Simulation summary

HSE06 hybrid DFT run on InSbTe2 (P2_1/m), atomically thin sheet, thickness 1 layer (remark: doubtful) finished: workfunction = 4.28 eV
r2SCAN-L run on CaZnSi (P6_3/mmc) (remark: doubtful: the average over energy may be far from the value at the Fermi level itself, and can even change the other way) finished: DOS within ~0.4 eV of E_F = 0.258 states/eV per atom
GGA-PBEsol run on Ta2RuNiSn2 (I-42d) finished: formation energy per atom = -0.26 eV per atom
HSE06 hybrid DFT run on In5Al3PSb7 (Pm), Bi_Sb (site 4 of 7), substituted fraction x = 1/14 finished: theoretical largest spacing between adjacent energy levels near the Fermi level = 0.439 eV, theoretical energy gap between occupied and unoccupied states = 0.439 eV
vdW-DF-C09 run on MgGeNb2O8 (Cm), neutral V_Nb (site 1 of 2), cell size N_atoms = 36 finished: total spin moment m_s of the cell = 5 μB, largest on-site spin moment = 1.149 μB
HSE06 hybrid DFT run on KNaTeBr6 (P312), (11-20) surface, 7.3 Å film finished: theoretical electronic band gap = 2.98 eV
BEEF-vdW run on LaLuW3O12 (Cc) finished: theoretical electronic band gap = 3.80 eV
rVV10 run on PbCdBr2I2 (C2/m), atomically thin sheet, thickness 1 layer (remark: doubtful) finished: harmonic average of the effective mass of holes over crystal directions = 0.937 m_e
GGA-PBEsol run on TiRePd5Cu (Immm) finished: mean atomic volume = 14.1 Å³/atom
rev-vdW-DF2 run on ordered Sn0.4Ge0.2Si0.4 (C2/m), Al_Ge, substituted fraction x = 1/6 (remark: doubtful: it includes the strain energy of another functional's geometry) finished: substitution energy E_sub = 0.26 eV
GGA-PBEsol run on CaZnF5 (C2/c), Cd_Zn, substituted fraction x = 1/4 finished: substitution energy E_sub = 0.80 eV
r2SCAN meta-GGA run on alpha-cristobalite silicon dioxide (P4_12_12), (001) surface, thickness t = 8.8 Å finished: E_vac − E_CBM = 4.03 eV [expt.: SiO2 (amorphous): electron affinity 0.9 eV (300 K, approximate)]
SevenNet-l3i5 (machine-learned potential) run on LiTl2GaF6 (P-3m1), (11-20) surface, thickness t = 8.8 Å finished: surface energy = 0.07 J/m2
mBEEF run on NiCu3Ag3Zn (Amm2) finished: DOS within ~0.4 eV of E_F = 0.352 states/eV per atom
HSE06 hybrid DFT run on Pd5AgSn3 (P6_3/mcm), (11-20) surface, thickness t = 7.9 Å finished: workfunction = 4.48 eV
GGA-PBEsol run on PbF3 (Fm-3m), (001) surface, thickness t = 13.5 Å finished: VBM depth below vacuum = 8.29 eV
r2SCAN meta-GGA run on CrMnCoSi (F-43m) (remark: doubtful) finished: lowest zone-center optical phonon frequency (negative if imaginary) = 183.9 cm⁻¹
HSE06 hybrid DFT run on Pb3Sn2S2Se3 (R3m) finished: theoretical largest spacing between adjacent energy levels near the Fermi level = 0.445 eV, theoretical energy gap between occupied and unoccupied states = 0.445 eV
PET-OMat-S (machine-learned potential) run on AgPtAu2Al4 (P21) finished: mean atomic volume = 17.1 Å³/atom
MACE-MPA-0 (machine-learned potential) run on antiperovskite Na3SeH finished: Voigt–Reuss–Hill shear modulus = 20.34 GPa, aggregate Young's modulus Y (VRH) = 45.69 GPa, C11 = 52.12 GPa, C12 = 4.27 GPa, C44 = 18.24 GPa, VRH Poisson's ratio = 0.123
HSE06 hybrid DFT run on HfNb2P (Cmcm), (010) surface, thickness t = 9.8 Å finished: theoretical electronic band gap = 0.00 eV
r2SCAN meta-GGA run on Cu5Ge (C2/m), (100) surface, thickness t = 3.8 Å (remark: doubtful) finished: workfunction = 4.12 eV
GGA-PBEsol run on WCoNi2Si5 (P3m1), (11-20) surface, thickness t = 3.7 Å finished: DOS within ~0.2 eV of E_F = 0.621 states/eV per atom
r2SCAN meta-GGA run on In4Ga3As7 (Cm) finished: unit-cell edge length a = 18.21 Å, unit-cell parameter b = 4.181 Å, c-axis length = 10.26 Å
r2SCAN meta-GGA run on Y3Zn2Ga4 (C2/m), Cd_Ga (next to 2 Ga and 1 Zn), substituted fraction x = 1/12 finished: unit-cell edge length a = 10.65 Å, unit-cell parameter b = 4.349 Å, c-axis length = 8.397 Å, average distance from the dopant site to its 3 nearest neighbors = 2.608 Å, ΔV_atom/V_atom = 1.101 %
r2SCAN meta-GGA run on Nb4N5 (I4/m), (110) surface, thickness t = 9.7 Å finished: DOS within ~0.2 eV of E_F = 0.205 states/eV per atom
rSCAN run on B5P2AsBi2 (P1) finished: harmonic average of the effective mass of holes over crystal directions = 0.328 m_e
vdW-DF2 run on Zr5AlSb3 (P6_3/mcm), Hg_Al, substituted fraction x = 1/4 (remark: doubtful: it includes the strain energy of another functional's geometry) finished: substitution energy E_sub = 1.30 eV
GGA-PBEsol run on CsZnInCl6 (P312) finished: theoretical largest spacing between adjacent energy levels near the Fermi level = 3.704 eV, theoretical energy gap between occupied and unoccupied states = 3.704 eV
DD-PBE0 run on calcium fluorotitanate (CaTiF6) (R-3), Ta_Ti, substituted fraction x = 1/4 (remark: doubtful) finished: total spin moment m_s of the cell = 1 μB
GGA-PBEsol run on AgCu7 (Cmmm), neutral C_i, cell size N_atoms = 32 finished: DOS within ~0.4 eV of E_F = 0.305 states/eV per atom
r2SCAN+rVV10 run on MgZr2N (R3m), neutral N vacancy, 28-atom cell, from the pure elements finished: ΔE_f = 4.50 eV